According to r2SCAN+rVV10, a Si dangling bond (backed by three Si, a centre of the Pb family) near the interface of interface between SiO2 and Si(001) in model 2 (1.2 Å into the Si from interface 2, total charge 0, reaction: Si• + H2 → Si-H + H) (remark: one path at one site in one model; the released atom ends up bonded, not free; the same calculation in HSE06 missed its lab check) has an energy change from the isolated neutral dangling bond and gaseous H2 to the initial state of 0.20 eV, a relative energy of the transition state (zero: separated neutral dangling bond and H2 gas molecule) of 0.65 eV, a final-state energy on the reaction path, measured from the unreacted neutral dangling bond and isolated H2 of 0.12 eV and a reaction energy referenced to isolated reactants, with the products fully separated of 1.23 eV.